DFT results

[DFT-r2SCAN] ScHfMo4 (F-43m), neutral molybdenum on the hafnium site (Mo_Hf), pure-element reservoirs, 24-atom supercell: formation energy E_f = 1.13 eV